{"formula": "Rh4Pt5 intermetallic", "case": "slab cut parallel to the (110) plane, slab thickness ca. 12 Å, Miller indices {100} referred to the underlying cubic lattice", "xc": "DFT-LDA", "electron work function [eV]": 5.7}
{"formula": "Zr6PtPd intermetallic", "sg": "I4/mmm", "case": "(100) facet, 11.7 Å slab", "xc": "r2SCAN+D3(BJ)-ATM", "electron work function [eV]": 3.8}
{"formula": "Rh2ZnSn4 intermetallic", "sg": "R-3m", "case": "(10-11) facet, 7.4 Å slab", "xc": "HSE12s", "electron work function [eV]": 4.4}
{"formula": "tantalum tungsten carbide Ta3WC3", "sg": "R3m", "case": "(11-20) facet, 6.1 Å slab", "xc": "vdW-DF-C09", "electron work function [eV]": 3.9}
{"formula": "IrNi intermetallic", "sg": "R-3m", "case": "(10-10) facet, 3.8 Å slab", "xc": "r2SCAN+rVV10", "electron work function [eV]": 5.0}
{"formula": "Pd4AuIn intermetallic", "sg": "C2/m", "case": "(100) facet, 16.8 Å slab", "xc": "r2SCAN+SOC", "electron work function [eV]": 4.4}
{"formula": "Sc2PtPd intermetallic", "sg": "Fm-3m", "case": "(110) facet, 13.8 Å slab", "xc": "DFT (PBEsol)", "electron work function [eV]": 3.7}
{"formula": "vanadium rhodium antimonide VRhSb", "sg": "F-43m", "case": "(110) facet, 8.5 Å slab", "xc": "DFT (PBEsol)", "electron work function [eV]": 4.6}
{"formula": "scandium palladium germanide Sc2Pd2Ge3", "sg": "Cmcm", "case": "(110) facet, 7.8 Å slab", "xc": "DFT (PBEsol)", "electron work function [eV]": 3.6}
{"formula": "Mn2Fe3Ni2 intermetallic", "sg": "C2/m", "case": "(100) facet, 4.9 Å slab", "xc": "DFT-LDA", "remark": "not the ground state", "electron work function [eV]": 4.5}
{"formula": "Ni4Au2Sn7 intermetallic", "case": "slab cut parallel to the (001) plane, roughly 8 angstroms thick, using the ordered phase's crystallographic axes", "xc": "hybrid DFT (HSE06)", "electron work function [eV]": 4.8}
{"formula": "Zr2Ta3Ir", "sg": "P63/mmc", "case": "(10-10) surface, 14.3 Å film", "xc": "hybrid DFT (HSE06)", "electron work function [eV]": 3.8}
{"formula": "La2Fe2Al2C", "sg": "C2/m", "case": "(010) surface, 10.5 Å film", "xc": "HISS+SOC", "electron work function [eV]": 3.6}
{"formula": "Hf5TaFe4 intermetallic", "sg": "P4/mmm", "case": "(101) facet, 9.2 Å slab", "xc": "DFT (r2SCAN)", "electron work function [eV]": 3.9}
{"formula": "CoO2", "case": "Ru substituting for Co in a sheet, 1 in 12", "xc": "DFT (PBEsol)", "remark": "doubtful", "electron work function [eV]": 7.4}
{"formula": "CrAl4 intermetallic", "case": "slab cut parallel to the (101) plane, ~12 Å thick ({215} of the parent tetragonal lattice)", "xc": "hybrid DFT (HSE06)", "remark": "doubtful", "electron work function [eV]": 4.1}